Computed values

According to TASK, a near-interface Si dangling bond backed by three O, SiO2 on Si0.75Ge0.25(001) strained to Si (z = 3.6 Å into amorphous SiO2, with z = 0 at interface 2) (remark: one site in one model; the same calculation in HSE06 missed its lab check) has an effective correlation energy U_eff at charge state 0 of 2.10 eV.

At the HSE06 (relaxed in HSE06) level, an interstitial O2 molecule in amorphous Ga2O3 (at a site beside a void where it rests at charge 0 as a triplet O2 molecule, with O bonded to no metal, and O bonded to no metal) (remark: a learned potential made the glass; not checked against measurements, and a related check on crystals missed; one site in one model) shows an effective U parameter (correlation energy) of -0.56 eV.

At the HISS level, a Ga vacancy near the interface of Al2O3 on GaN(0001) (in GaN, 6.1 Å from interface 1 (GaN (0001), Ga face, against Al2O3), 4 N neighbours) (remark: one site in one model; the defect moves or rebonds away from this site; not converged with the cell's size; a broken-symmetry spin state; the same calculation in HSE06 missed its lab check) shows an effective correlation energy U_eff at charge state +2 of 0.05 eV and an effective correlation energy U_eff at charge state +1 of 0.21 eV.

According to DD-PBE0, the O-site N dopant in low-density a-InGaZnO4 (5.53 g/cc) (O site, d(Ga–O) = 1.81, 1.90 Å and d(In–O) = 2.14 Å in the defect-free cell) (remark: a learned potential made the glass; not checked against measurements, and a related check on crystals missed; a single hole may be bound too weakly; one site in one model) has an effective U parameter (correlation energy) of 0.87 eV.

At the HISS level, an O vacancy near the interface of amorphous HfO2 on amorphous InGaZnO4 (2.7 Å into the amorphous InGaZnO4 from interface 1, at a site bonded to 1 Ga + 1 In + 1 Zn) (remark: one site in one model; a lower structure may be missing; the same calculation in HSE06 missed its lab check) shows an effective correlation energy U_eff at charge state +1 of -0.54 eV.

According to HISS, substitutional N at the O site in a-InGaZnO with In:Ga:Zn = 10:1:1 (where the host O had one 1.87 Å bond to Ga and two bonds to In of 2.19 and 2.31 Å) (remark: a learned potential made the glass; not checked against measurements, and a related check on crystals missed; a single hole may be bound too weakly; one site in one model) has an effective U parameter (correlation energy) of 0.93 eV.

At the TASK level, Hf-site Zn near the a-HfO2/a-InGaZn4O7 interface (interface 1, depth 1.0 Å into a-HfO2, 5 oxygen neighbors) (remark: one site in one model; the same calculation in HSE06 missed its lab check) shows an effective correlation energy U_eff at charge state +1 of -0.18 eV, an effective correlation energy U_eff at charge state 0 of 0.52 eV and an effective correlation energy U_eff at charge state -1 of -0.18 eV.

At the HSE06 (relaxed in HSE06) level, one N atom replacing one O atom in amorphous Ga-Zn oxide (Ga:Zn atomic ratio 1:5) (on a fourfold-coordinated O site with Zn neighbors at 1.93, 1.95, 1.95 and 2.02 Å in the defect-free host) (remark: a learned potential made the glass; not checked against measurements, and a related check on crystals missed; one site in one model) shows an effective U parameter (correlation energy) of 0.33 eV.

According to HSE, an N vacancy near the interface of Si4O5N2 on Si(001) (4.1 Å into the amorphous Si4O5N2 from interface 1, at a site bonded to 3 Si) (remark: one site in one model; the defect moves or rebonds away from this site; includes a wider rearrangement of the stack; this method missed its lab check) has an effective correlation energy U_eff at charge state 0 of -0.27 eV.

According to r²SCAN, near-interface oxygen vacancy in a-Al2O3/a-InGa3Zn2O8 (5.0 Å deep in the a-InGa3Zn2O8 layer measured from interface 1, bonded to 2 Ga and 2 Zn) (remark: one site in one model; includes a wider rearrangement of the stack; not converged with the cell's size; a lower structure may be missing; the same calculation in HSE06 missed its lab check) has an effective correlation energy U_eff at charge state +1 of -0.77 eV.

According to HSE, an O2 molecule at an interstitial site in amorphous InGaZnO with an In:Ga:Zn ratio of 2:1:1 (at a site beside a void where it rests at charge 0 as a triplet O2 molecule, with O bonded to In at 2.54 Å, In at 2.57 Å, and O bonded to no metal) (remark: a learned potential made the glass; not checked against measurements, and a related check on crystals missed; one site in one model; includes a lasting rearrangement of the glass) has an effective U parameter (correlation energy) of 0.21 eV.

According to TASK, an N vacancy near the interface of SiO2 on the polar faces of GaN (5.9 Å into the GaN from interface 2, the N face, (000-1), of GaN against SiO2, at a site bonded to 4 Ga) (remark: one site in one model; not converged with the cell's size; an unsure charge correction; the same calculation in HSE06 missed its lab check) has an effective correlation energy U_eff at charge state +2 of -0.44 eV.

At the r²SCAN level, V_N near the Al0.25Ga0.75N/GaN(0001) interface, with the Al0.25Ga0.75N pseudomorphic (d = 0.9 Å from interface 2 into GaN, (000-1) N-face of GaN abutting Al0.25Ga0.75N, NN: 1 Al + 3 Ga) (remark: one site in one model; the same calculation in HSE06 missed its lab check) shows an effective correlation energy U_eff at charge state +2 of -0.13 eV, an effective correlation energy U_eff at charge state +1 of 2.61 eV and an effective correlation energy U_eff at charge state 0 of 0.25 eV.

According to r²SCAN, interstitial O in non-crystalline In-Zn oxide of metal ratio In:Zn = 1:3 (at a site where it rests at charge 0 as a peroxide ion, with O bonded to Zn at 1.98 Å, In at 2.18 Å, and O bonded to Zn at 1.94 Å, Zn at 2.08 Å, In at 2.27 Å) (remark: a learned potential made the glass; not checked against measurements, and a related check on crystals missed; a single hole may be bound too weakly; one site in one model; includes a lasting rearrangement of the glass) has an effective U parameter (correlation energy) of -0.19 eV.

According to HSE06 (relaxed in HSE06), interstitial O in non-crystalline In-Ga oxide of metal ratio In:Ga = 1:1 (at a site where it rests at charge 0 as a peroxide ion, with O bonded to Ga at 1.92 Å, Ga at 2.08 Å, In at 2.56 Å, and O bonded to Ga at 2.07 Å, In at 2.12 Å) (remark: a learned potential made the glass; not checked against measurements, and a related check on crystals missed; one site in one model) has an effective U parameter (correlation energy) of -0.30 eV.

At the r2SCAN+rVV10 level, interstitial H near the interface of h-BN on monolayer MoS2 (3.6 Å into the h-BN from interface 2, bonded to 1 N at charge +1, bonded to 2 B at charge -1) (remark: one site in one model; includes a wider rearrangement of the stack; not converged with the cell's size; the same calculation in HSE06 missed its lab check) shows an effective correlation energy U_eff at charge state 0 of -1.29 eV.

At the TASK level, oxygen vacancy (V_O) in the vicinity of the Al2O3/Al0.25Ga0.75N(0001) interface (Al2O3/Al0.25Ga0.75N interface #1 (Ga-polar, (0001)), 3.6 Å on the amorphous Al2O3 side, bonded to 3 Al) (remark: one site in one model; includes a wider rearrangement of the stack; not converged with the cell's size; a lower structure may be missing; the same calculation in HSE06 missed its lab check) shows an effective correlation energy U_eff at charge state +1 of -0.08 eV.

According to r²SCAN, P substituting for In near the interface of HfO2 with In-terminated InP(001) (3.6 Å into the InP from interface 1, the upper cation-terminated (001) face of InP against HfO2, at a site bonded to 4 P) (remark: one site in one model; includes a wider rearrangement of the stack; its depth differs with its charge; the same calculation in HSE06 missed its lab check) has an effective correlation energy U_eff at charge state +1 of -0.63 eV and an effective correlation energy U_eff at charge state 0 of 0.78 eV.

According to HISS, N on O's site in amorphous In-Zn oxide (In:Zn = 5:1) (at an O site originally bonded to In at 2.06 Å, In at 2.13 Å, In at 2.24 Å) (remark: a learned potential made the glass; not checked against measurements, and a related check on crystals missed; a single hole may be bound too weakly; one site in one model; includes a lasting rearrangement of the glass) has an effective U parameter (correlation energy) of 0.26 eV.

According to HSE, a Si vacancy near the interface of pseudomorphic Si0.5Ge0.5 on Si(001) (depth 3.4 Å in Si (interface 1), site coordinated by 4 Si) (remark: one site in one model; the defect moves or rebonds away from this site; this method missed its lab check) has an effective correlation energy U_eff at charge state 0 of 0.54 eV and an effective correlation energy U_eff at charge state -1 of 0.11 eV.

According to r²SCAN, interstitial O in amorphous In-Ga-Zn oxide (In:Ga:Zn = 1:1:4) (at a site where it rests at charge 0 as a peroxide ion, with O bonded to Zn at 2.02 Å, Zn at 2.06 Å, In at 2.62 Å, and O bonded to Zn at 2.03 Å, Zn at 2.05 Å, Zn at 2.10 Å) (remark: a learned potential made the glass; not checked against measurements, and a related check on crystals missed; a single hole may be bound too weakly; one site in one model) has an effective U parameter (correlation energy) of 0.13 eV.

At the HSE level, extra H atom at an interstitial site near the amorphous HfO2/amorphous SiO2 interface (host a-HfO2, depth from interface 1: 3.8 Å, bonded neighbors: 1 O at q = +1, 3 Hf at q = -1) (remark: one site in one model; this method missed its lab check) shows an effective correlation energy U_eff at charge state 0 of -4.19 eV.

According to HSE, interstitial H near the interface of SiO2 on 4H-SiC(1-100) (2.0 Å into the 4H-SiC from interface 1, bonded to 1 C + 1 Si at charge +1, bonded to 1 C at charge -1) (remark: one site in one model; this method missed its lab check) has an effective correlation energy U_eff at charge state 0 of -0.37 eV.

At the HSE level, the hydrogen interstitial (H_i) in the vicinity of the Si(001)–SiO2 interface (structural model 2) (7.3 Å into Si from interface 1, 2 Si bonds at q = +1, 1 Si bonds at q = -1) (remark: one site in one model; its depth differs with its charge; this method missed its lab check) shows an effective correlation energy U_eff at charge state 0 of -0.31 eV.

According to TASK, extra H atom at an interstitial site near the amorphous Al2O3/amorphous In3GaZn2O8 interface (host a-Al2O3, depth from interface 2: 0.2 Å, bonded neighbors: 1 O at q = +1, 1 Ga at q = -1) (remark: one site in one model; the H stays a proton, with its electrons on the stack's own atoms; the same calculation in HSE06 missed its lab check) has an effective correlation energy U_eff at charge state 0 of -2.50 eV.

At the HSE06 (relaxed in HSE06) level, one N atom replacing one O atom in amorphous Ga-Zn oxide (Ga:Zn atomic ratio 1:1) (O site, d(Ga–O) = 1.80, 1.83 Å and d(Zn–O) = 1.95 Å in the defect-free cell) (remark: a learned potential made the glass; not checked against measurements, and a related check on crystals missed; one site in one model) shows an effective U parameter (correlation energy) of 0.58 eV.

According to TASK, interstitial H near the interface of HfO2/SiO2 on Si(110) (1.7 Å into the amorphous SiO2 from interface 4, the lower (110) face of Si against SiO2, bonded to 1 O at charge +1, bonded to 2 Hf at charge -1) (remark: one site in one model; the H stays a proton, with its electrons on the stack's own atoms; a charge may be bound only by the small cell; its depth differs with its charge; the same calculation in HSE06 missed its lab check) has an effective correlation energy U_eff at charge state 0 of -1.62 eV.

At the HISS level, interstitial O in amorphous In-Ga-Zn oxide (In:Ga:Zn = 1:1:2) (at a site where it rests at charge 0 as a peroxide ion, with O bonded to Ga at 1.94 Å, Zn at 1.98 Å, Zn at 2.24 Å, and O bonded to Zn at 2.09 Å, Zn at 2.22 Å) (remark: a learned potential made the glass; not checked against measurements, and a related check on crystals missed; a single hole may be bound too weakly; one site in one model) shows an effective U parameter (correlation energy) of -1.19 eV.

According to r²SCAN, substitutional N at the O site in a-InGaZnO with In:Ga:Zn = 1:2:1 (O site, d(Ga–O) = 1.82, 1.90 Å and d(In–O) = 2.20 Å in the defect-free cell) (remark: a learned potential made the glass; not checked against measurements, and a related check on crystals missed; a single hole may be bound too weakly; one site in one model) has an effective U parameter (correlation energy) of 0.13 eV.

According to DD-PBE0, the molecular O2 interstitial defect in amorphous InGaO (In/Ga = 3/1) (site: beside a void, form at q = 0: triplet O2, metal bonds: none on the first O, In at 2.49 Å on the second O) (remark: a learned potential made the glass; not checked against measurements, and a related check on crystals missed; one site in one model) has an effective U parameter (correlation energy) of 0.36 eV.

At the HSE06 (relaxed in HSE06) level, self-trapped holes (a peroxide at charge +2) in amorphous In-Ga-Zn oxide (In:Ga:Zn = 3:1:1) (on atoms within a few Å of an O site at the top of the valence band, originally bonded to Zn at 1.98 Å, Ga at 2.01 Å, In at 2.14 Å, In at 2.27 Å) (remark: a learned potential made the glass; not checked against measurements, and a related check on crystals missed; one site in one model) shows an effective U parameter (correlation energy) of -0.72 eV.

At the HSE level, a Ge dangling bond with mixed back-bonding (two O, one Ge) near GeO2-covered Ge(001), model 2 (z = 1.2 Å into amorphous GeO2, with z = 0 at interface 1) (remark: one site in one model; this method missed its lab check) shows an effective correlation energy U_eff at charge state 0 of -0.23 eV.